With r2SCAN+rVV10, we obtain for the reaction O-H* + Hf(NMe2)4 → O-Hf(NMe2)3* + HNMe2 (Hf(NMe2)4 = tetrakis(dimethylamido)hafnium) at a full inhibitor layer of butanoic acid (bound by nPrCOOH + OH* → C4H7O2* + H2O; 5.0 per nm²), less one molecule per cell, on amorphous HfO2 with 6.7 OH per nm² (1.19 nm² cell) (remark: a surface atom is drawn up, over an unknown barrier; an unconfirmed saddle; one patch of a glass that a learned potential made) a d(H–N) of the reacting pair at the TS of 1.40 angstrom, a d(Hf–O) of the reacting pair at the TS of 2.19 angstrom, a d(O–H) of the reacting pair at the TS of 1.14 angstrom and a d(Hf–N) of the reacting pair at the TS of 2.29 angstrom.
Calculations on the reaction Ru(tmm)(CO)3 → Ru(tmm)(CO)2* + CO* (Ru(tmm)(CO)3 = tricarbonyl(trimethylenemethane)ruthenium) at a full inhibitor layer of p-toluidine (bound by toluidine → C7H8N* + ½ H2; 5.6 per nm²), less one molecule per cell, on clean TiN(100) surface (simulation cell cross-section 1.78 nm²) with r2SCAN+rVV10 (remark: not checked against measurements; from a constrained structure, not a true saddle; its electronic state is in doubt) yield an ETS − EIS, with the adsorbed state as initial state (IS) of 4.67 eV.